DFT results

Task: estimate the r2SCAN+rVV10 result for the band of the O-H stretch of OH bonded to two Al (one mode per cell) at the reacting site after the step O-H* + Hf(MeCp)2Me(OMe) → O-Hf(MeCp)2(OMe)* + CH4 on OH-terminated α-Al$_{2}$O$_{3}$(0001) with 15.3 bridging OH nm⁻² (in-plane cell area of 1.4 nm²) (remark: such values missed their lab check in r2SCAN+rVV10; the product may have lower forms).
Answer: harmonic wavenumber 3798 cm-1, anharmonic wavenumber (Morse estimate) 3610 cm-1 and harmonic wavenumber with D in place of H 2762 cm-1

Task: estimate the harmonic transition-state theory on rev-vdW-DF2 result for the surface reaction CCHCHCHCHC_ads → CCHCHCCHC_ads + H_ads on single-crystal Ru(0001) (remark: this method missed its lab check on barriers).
Answer: log10 of the forward rate constant in s⁻¹ (200 °C) 9.2, log10 of the forward rate constant in s⁻¹ (300 °C) 9.9, log10 of the forward rate constant in s⁻¹ (400 °C) 10.4 and log10 of the backward rate constant in s⁻¹ (300 °C, per site at unit coverages) 5.7